Computed values

crystal & case & method & remark & net Rh growth per cycle (400 °C) [atoms/nm²] \\
\hline
thermal ALD growth of Rh on the Rh(211) surface by alternating (η5-C5H5)Rh(η4-C4H6) and N2H4 pulses & doses: 10 Pa for 2 s then 100 Pa for 10 s, with 5 s purges & a mean-field microkinetic model on r2SCAN+rVV10//rev-vdW-DF2 (worse than guessing on published processes) & this model missed its lab check; every site acts as a step edge in the model; the precursor already loosens a ligand as it lands; the model has no sink for the precursor's carbon, so any that stays limits growth; the slab's lower magnetic state isn't used; self-limited growth & 1.9 \\